Calculated properties

amorphous HfO$_{2}$ surface bearing 6.7 OH groups per nm², reaction [C6H6N]* + Hf(OiPr)4 → OiPr* + [C6H6N]Hf(OiPr)3 (Hf(OiPr)4 = tetraisopropoxohafnium) at a full inhibitor layer of aniline (bound by aniline + OH* → C6H6N* + H2O; 4.2 per nm²), less one molecule per cell,, 1.19 nm² cell; HSE06-D3(BJ)//r²SCAN+rVV10 (remark: not checked against measurements; in the adsorbed product the ligand only bridges to the surface; one patch of a glass that a learned potential made); reaction energy (from the separated reactants to the adsorbed products) -0.64 eV